When the recoil ejection of F from the surface of initially bare Mo(110), then modified (added F: 7.2 per nm²) (kick along the outward normal to the F atom, which has 3 F-Mo bonds to the surface and is outermost, 0.84 nm² cell at 0 K) is calculated with r2SCAN molecular dynamics (remark: not checked against measurements; may be off, as the trajectory didn't conserve energy well; the fragment may still share charge with the slab where its flight was stopped), the estimated kinetic energy remaining in the outward motion of F once free of the surface, given a recoil of 5.733 eV is 0.17 eV.
We ran r2SCAN molecular dynamics on the recoil ejection of F from the surface of clean Ge(100)-p(2×2) (buckled dimers) + 4.7 HF/nm² (kick along the outward normal to the F atom, which has 1 F-Ge bond to the surface and is outermost, 1.28 nm² cell at 0 K) (remark: not checked against measurements) and found that its estimated kinetic energy remaining in the outward motion of F once free of the surface, given a recoil of 5.554 eV is 0.17 eV and its estimated kinetic energy remaining in the outward motion of F once free of the surface, given a recoil of 7.558 eV is 2.24 eV.